{"formula": "vacant O site in amorphous InGaZnO4 (270 K/ps quench)", "xc": "HSE06 (relaxed in HSE06)", "remark": "a learned potential made the glass; not checked against measurements; the RPA puts such levels lower in energy", "standard deviation over samples of the +2/0 transition level, between each charge's most stable site [eV]": 0.21}
{"formula": "O-vacancy defect in an a-In-Zn-O film composition of In:Zn = 1:1 (atomic)", "xc": "HISS", "remark": "a learned potential made the glass; not checked against measurements; some of its traps are shallow in r2SCAN, and may ionise in a larger cell", "standard deviation over samples of the +2/0 transition level, between each charge's most stable site [eV]": 0.12}